Computed values

crystal & symmetry & case & theory & volume [Å³ per atom] \\
\hline
Ag2LaCu & F-43m & - & LAK & 23.3 \\
TiAgInSn & Pmmm & - & OFR2 & 19.2 \\
CuPt-ordered In$_{0.5}$Ga$_{0.5}$P & - & - & BEEF-vdW & 23.8 \\
Ge$_2$As$_2$Te$_5$ & P$\bar{3}$m1, No. 164 & uniaxial [11$\bar{2}$0] strain of -2.25% & vdW-DF-cx & 26.8 \\